{"compound": "La2MoO6", "space_group": "I41/acd", "system": "Co substituting for Mo, 1 in 4", "method": "BEEF-vdW", "remark": "doubtful: it includes the strain energy of another functional's geometry", "substitution energy E_sub [eV]": 7.70}